r2SCAN on HSE06 geometries predicts that a S–Ba defect pair (SO–BaHf) in monoclinic HfO2 (P2_1/c, no. 14) (charge state +1, total spin 1/2, O site with CN = 3 (avg. O–Hf 2.08 Å), point group ≈ C1) (remark: this charge is never the stable one) has a total spin population on the Ba atoms of 0.02 electrons, a total spin population on the Hf atoms of 0.01 electrons, a total spin population on the O atoms of 0.48 electrons and a total spin population on the S atoms of 0.48 electrons.